Simulation summary

When YLuH2O2S2 [Pm, no. 6] ((001) biaxial strain, ε_∥ = +2.4%, ε_⊥ = 0) is calculated with HSE06, the strong optical absorption onset E_onset at 10 μm⁻¹ is 4.716 eV, the reflectance at 589 nm is 13.51 %, the refractive index at 589 nm is 2.162, the absorption index k at 589 nm is 0.000, the refractive index at 193 nm is 2.484 and the absorption index k at 193 nm is 1.515.
When orthorhombic Cu3Ge (-1% biaxial strain parallel to (001)) is calculated with r²SCAN, the theoretical VBM–CBM gap is 0.00 eV.
When Bi2InGaC2O2 [P3m1] (on the lattice of Y2InGaC2O2) is calculated with HLE17 (remark: doubtful), the CBM effective mass is 0.19 mₑ.
We ran r²SCAN+rVV10 on Ni5PbSi [P4/mmm] (on the lattice of Ni5GeSi) and found that its theoretical VBM–CBM gap is 0.00 eV.
We ran MACE-MPA-0 (machine-learned potential) on Ti2NbAl [P4/mmm] (on the lattice of Ti2MoAl) and found that its bulk modulus B_0 is 150 GPa.
We ran r²SCAN on AlNb2Mo [Fm-3m, no. 225] and found that its theoretical VBM–CBM gap is 0.00 eV.
We ran rev-vdW-DF2 on Sn3VS2Se6 [P3m1] and found that its average volume per atom is 23.9 Å3/atom.
We ran r²SCAN on Ga6AlN3As4 [Imm2, no. 44] (sheared by +3.38% between the [010] and [001] axes) and found that its avg. NN distance r_NN is 2.195 Å, its d_min(As–first shell) is 2.360 Å and its maximum distance from As to its first-shell neighbors is 2.406 Å.
When ScPd6Si2 [P-62m, no. 189] is calculated with r²SCAN+rVV10, the theoretical VBM–CBM gap is 0.00 eV.
We ran MS1 on Zr5Al2Ge3 [R-3m] and found that its average DOS within approximately ±0.2 eV of the Fermi level is 0.460 states/eV per atom.
When Sc3SnN2 [P6_3/mmc, no. 194] (under an applied pressure of 6 GPa) is calculated with r²SCAN (remark: doubtful), the absorption index k at 589 nm is 2.963.
We ran GGA-PBEsol on SrB2PbO6 [R-3, no. 148] ((0001) biaxial strain, ε_∥ = +3%, ε_⊥ = 0) and found that its theoretical VBM–CBM gap is 1.79 eV.
We ran vdW-DF2 on HfNbSe3Te [P3m1, no. 156] and found that its E_form is -0.94 eV/atom.
We ran r²SCAN on Ga6AlPSb6 [Imm2, no. 44] (-3% biaxial strain parallel to (001)) (remark: doubtful: two programs disagree under PBEsol) and found that its CBM effective mass is 0.28 mₑ.
We ran LDA on half-Heusler NbIrGe (remark: doubtful) and found that its harmonic mean of the directional hole effective masses is 0.655 mₑ.
We ran r²SCAN on Ag8Pb [I4/mmm, no. 139] and found that its E_form is 0.04 eV/atom.